First-principles data

r²SCAN+rVV10 predicts that a CoSi(111) [P213]/MoTe2(0001) [P63/mmc] stack has a closest atomic contact across the interface of 2.44 Å and an interfacial dipole energy of 0.63 eV. r²SCAN with HSE06 band edges gives NiAl on a Ga2AsP(001) substrate (remark: this method failed a lab check: a barrier's change between two contacts on one III–V crystal; this method failed a lab check: a barrier's change between two nitrides or other such compounds on Si or Ge) a Schottky barrier height for electrons of 1.14 eV and a Schottky barrier height for holes of 0.67 eV. r²SCAN+rVV10 gives a Ta3S2(010) [Aem2]/Sr3V2O8(01-12) [R-3m] stack a closest atomic contact across the interface of 2.19 Å and an interfacial dipole energy of 1.29 eV. r²SCAN+rVV10 with HSE06 band edges predicts that a NiSi2(110) [Fm-3m]/WO3(001) [P4/nmm] stack (remark: this method failed a lab check: a barrier's change between two metals on one substrate) has a Schottky barrier height for electrons of -0.83 eV and a Schottky barrier height for holes of 2.50 eV. r²SCAN+rVV10 predicts that a Nb6C5(110) [C2/m]/TmOI(001) [P4/nmm] stack has a closest atomic contact across the interface of 2.94 Å and an interfacial dipole energy of 0.38 eV. r²SCAN+rVV10 gives an Al(111) [Fm-3m]/MgAl2Se4(0001) [R-3m] stack (remark: this method failed a lab check: work of separation) a work of separation (WoS) of 0.27 J m⁻². r²SCAN+rVV10 predicts that a SrS2(100) [I4/mcm]/LaCuOS(102) [P4/nmm] stack has a work of separation (WoS) of 0.94 J m⁻², a closest atomic contact across the interface of 2.48 Å and an interfacial dipole energy of 0.48 eV. r²SCAN+rVV10 gives the Sn(100)/Sc-ended ScB2(0001) interface an interfacial cleavage energy of 2.57 J m⁻², a work of adhesion (capped at twice the metal surface energy) of 1.19 J m⁻², an equilibrium contact angle of 0 degrees and an interface spacing of 2.51 Å. r²SCAN+rVV10 predicts that a Co(111) [Fm-3m]/TiAlN2(001) [P4/mmm] [rock salt (100)] stack has a work of separation (WoS) of 3.23 J m⁻², a closest atomic contact across the interface of 2.06 Å and a junction contact potential of 3.63 eV. hybrid DFT (HSE06) predicts that AgGaTe2(110) [I-42d] on top of GaSb(110) [F-43m] (remark: not checked against measurements) has a valence band offset Ev(film) − Ev(substrate) of -0.53 eV and a conduction band offset Ec(film) − Ec(substrate) of -0.11 eV. r²SCAN+rVV10 with HSE06 band edges gives I-43d Bi4Si3O12(100) on P63mc CdSe(11-20) a valence band offset Ev(film) − Ev(substrate) of -1.93 eV. r²SCAN+rVV10 predicts that a C(0001) [P63/mmc]/Ar(111) [Fm-3m] stack has a closest atomic contact across the interface of 3.37 Å and an interfacial dipole energy of 0.00 eV.